According to r2SCAN+rVV10, Ba2AuPaTe5 (Cmc21) has a field gradient Vzz (Au) of 14.1 ×10²¹ V/m², a field gradient's asymmetry (Au) of 0.59, a quadrupole coupling size (Au) of 187 MHz and a highest NQR line (Au) of 98.8 MHz.